isolated neutral S–Kr atom pair, energetically most favorable electronic state identified / scalar-relativistic r2SCAN / energy of the highest occupied orbital at an internuclear distance of 1.8 Å -5.40 eV / energy of the highest occupied orbital at an internuclear distance of 2 Å -5.58 eV / energy of the highest occupied orbital at an internuclear distance of 2.2 Å -5.73 eV / energy of the highest occupied orbital at an internuclear distance of 2.4 Å -5.85 eV / energy of the highest occupied orbital at an internuclear distance of 2.6 Å -5.98 eV / energy of the highest occupied orbital at an internuclear distance of 2.8 Å -6.10 eV
shorted MIM capacitor with a wurtzite Al₀.₆₇Sc₀.₃₃N(0001) dielectric and Al(111) electrodes, 8 cation planes thick, ordered alloy with zigzag chains of the rarer cation, fcc Al strained to fit the film, abrupt single-domain model, with 1/3 N added for each outermost cation at its top interface, polarized away from the top interface / PBEsol on r2SCAN+rVV10 geometries (remark: the same calculation in HSE06 missed its lab check; an electrode reconstructed) / electron barrier Φe at the interface with negative bound polarization charge 0.61 eV / EC − EF at the interface that the polarisation points towards 0.87 eV / φBp at the interface where P points from the electrode into the film 2.26 eV / hole barrier height for polarization directed toward the interface 2.01 eV
TiN (100), bare, reaction WF6 → WF6* (between the inhibitors) at a full inhibitor layer of aniline (bound by aniline → C6H6N* + ½ H2; 4.5 per nm²), less one molecule per cell,, lateral cell area 1.78 nm², under 10 Pa of gas / transition-state theory on rev-vdW-DF2//r2SCAN+rVV10 (remark: not checked against measurements; from a constrained structure, not a true saddle; the adsorbed precursor is ionized, so this holds only at about one per cell; the top may be a constrained point on the way into the layer; with estimated vibrations) / log k (base 10, k in s⁻¹) for the surface reaction from the adsorbed state at 400 °C 9.6
one rhodium atom on an unsupported 1H-phase MoSe₂ monolayer with one selenium vacancy on the upper side / rev-vdW-DF2 on r2SCAN+rVV10 geometries (remark: the same calculation in r2SCAN+rVV10 missed its lab check) / binding energy at the global-minimum site with respect to the free atom, positive if bound 5.06 eV / energy at the top of the pass-through barrier, relative to the atom far from the sheet -1.92 eV / ΔE_min (ref. adatom on pristine sheet) -2.06 eV / energy difference between the penetration transition state and an adatom on the pristine sheet, positive if the transition state is higher 1.08 eV
gas-phase ion-pair process e⁻ + HfCl(OH)₂ → HfCl(OH)⁺ + OH⁻ + e⁻ / r2SCAN-D4//ωB97X-D3(BJ) (remark: not checked against measurements) / reaction threshold energy from thermochemistry at 0 K 10.97 eV
molybdenum disulphide in P6₃/mmc, 2H phase, stretched in the [21̄1̄0] direction, transverse and shear stresses relaxed / r2SCAN+rVV10 / transverse strain along [0001] at 15% tensile strain -2.6 %
3C-silicon carbide in F4̄3m, vacancy–hydrogen complex (Va_C–Hᵢ), 3C polytype, charge 0, spin 1/2, about C2v symmetry, nucleus: Si with 3 C at 1.88 to 1.97 Å, 3.18 Å from the atom with the most spin, mean of 2 alike / DD-PBE0 on HSE06 geometries / Voronoi atomic spin population ρ 0.036 electrons
the reaction Mo(cyclo[CCHCHCHCHCH])* → Mo* + cyclo[CCHCHCHCHCH]* on Si-terminated tetragonal MoSi2(112) / r2SCAN+rVV10//rev-vdW-DF2 (remark: the same calculation in rev-vdW-DF2 missed its lab check; DFT didn't follow the whole path) / Ea from the adsorbed reactant 1.90 eV